According to PBEsol, Au3AgBi2In2 in Pmmm (remark: doubtful: the cell and its end members may not have kept one structure) has an energy of mixing from Au3Ag3In2 and Au3Bi3In2 in the Pmmm structure of 46.53 meV/atom.